Simulation summary

dried amorphous SiO2, with strained, exposed Si and 1.4 free OH per nm², C atom (bonded to 3 H and N; C-N 1.45 Å; one of 3 alike) of intact adsorbed Hf(NEtMe)4, coverage 0.69 per nm² by r2SCAN on r2SCAN+rVV10 geometries (remark: one small patch, and a learned potential made the glass; the surface is metastable, as it has a lower form; at best metastable, as a reacted form is lower) -> Bader charge on C in the ground state 0.37 e, atoms-in-molecules (AIM) charge on C with the core vacancy present and its charge counted -0.76 e, number of electrons gained by the adsorbate on core-hole formation from Bader analysis, which overestimates the charge transfer 0.11, highest minus lowest initial-state C 1s core-level shift (CLS) among like atoms 0.17 eV